First-principles data

Formula	System	Theory	Remark	Result
amorphous In-Ga-O with In:Ga = 1:5	O atom (bonded to 1 In and 3 Ga; to 1 In and 2 Ga without the defect; 3.06 Å from the defect) at an O vacancy (charge +2; the missing O was bonded to 3 Ga; nearest metals Ga at 2.1 Å, Ga at 2.3 Å, Ga at 2.7 Å, Ga at 2.7 Å and Ga at 3.8 Å)	HSE06 on r2SCAN geometries	such values missed their lab check; a learned potential made the glass; the sign means little, as η is near 1	C_Q (e²qQ/h) of ¹⁷O 2.28 MHz
amorphous Ga-Zn-O with Ga:Zn = 1:2	O atom (bonded to 2 Ga and 1 Zn; 3.84 Å from the defect) at interstitial H (charge -1; as H on metal; nearest metals Zn at 1.6 Å, Zn at 2.0 Å, Zn at 2.4 Å, Ga at 2.5 Å and Ga at 2.9 Å)	DFT-r2SCAN	such values missed their lab check; a learned potential made the glass; usually not the lowest form at this charge; includes a lasting rearrangement of the glass	C_Q (e²qQ/h) of ¹⁷O 5.99 MHz; asymmetry parameter of the nuclear quadrupole interaction 0.84
amorphous In-Zn-O with In:Zn = 2:1	O atom (bonded to 4 In; 3.12 Å from the defect) at an O vacancy holding one H (charge +1; as H on metal; the missing O was bonded to 3 In and 1 Zn; nearest metals Zn at 2.0 Å, In at 2.1 Å, In at 2.2 Å, In at 2.8 Å and In at 3.5 Å)	DFT-r2SCAN	such values missed their lab check; a learned potential made the glass	C_Q (e²qQ/h) of ¹⁷O 3.72 MHz; asymmetry parameter of the nuclear quadrupole interaction 0.66
amorphous Ga-Zn-O with Ga:Zn = 1:1	O atom (bonded to 1 Ga and 2 Zn; 3.68 Å from the defect) at interstitial H (charge +1; as a hydroxyl; nearest metals Zn at 2.4 Å, Ga at 2.4 Å, Zn at 2.4 Å, Ga at 2.6 Å and Zn at 3.0 Å)	HSE06 on r2SCAN geometries	such values missed their lab check; a learned potential made the glass	C_Q (e²qQ/h) of ¹⁷O 5.56 MHz